Simulation summary

crystal  symmetry  functional  remark  formation energy [eV per atom]
Ca3SeO6  No. 148  DFT (PBEsol)  -  -2.3
Zn3V2O8  No. 64  r2SCAN+rVV10  -  -2.2
Ba2CdH6  No. 225  PET-OMAD-S+D3(BJ) (machine-learned potential)  -  -0.4
V2GaC  No. 166  LAK  -  -0.5
VPd2Au  No. 69  PET-OMat-S (machine-learned potential)  -  -0.2
CrMnCoSi  No. 216  r2SCAN meta-GGA  doubtful: the run may have ended in a false, metastable or unconverged electronic or spin state  -0.1
ordered LaSe0.75S0.25At  No. 8  r2SCAN+rVV10+SOC  doubtful: it includes the strain energy of another functional's geometry  -1.9
TiPt2Se5Te  No. 8  r2SCAN+SOC  doubtful: it includes the strain energy of another functional's geometry  -0.6
CaSn4  No. 139  PET-MAD-S 1.6 (machine-learned potential)  -  -0.1
La2CdSi  Fm-3m  MACE-MPA-0 (machine-learned potential)  -  -0.4
CuIn2AsS2  No. 119  r2SCAN+D3(BJ)-ATM  -  -0.6
SrMg5  No. 216  PET-OMAD-S (machine-learned potential)  -  0.0
Ta2W2Co  No. 139  HSE06 hybrid DFT  not the ground state  -0.2
La2PdIrGa4  No. 38  r2SCAN+SOC  doubtful: it includes the strain energy of another functional's geometry  -0.8
Hf3TeSe2H3I3  No. 8  r2SCAN+D3(BJ)  -  -1.1
ordered CuIn0.2Al0.8  No. 123  r2SCAN+SOC  -  -0.1
ordered Mg0.5Zn0.5S0.75Se0.25  No. 156  r2SCAN meta-GGA  -  -1.3
GePb4C4Sn  I-4  mBEEF  -  1.1
BaYNO  No. 123  RPA@r2SCAN  -  -2.0
NbCo5  No. 189  r2SCAN meta-GGA  doubtful  0.1
AlIn2Se2P2  No. 12  DFT (PBEsol)  -  -0.2
ordered InTe0.5Se0.5  No. 160  r2SCAN+D3(BJ)  -  -0.5
CaZrCo2  No. 123  r2SCAN meta-GGA  -  0.0
Mn3Ga2Al  Cmmm  DFT (PBEsol)  -  -0.2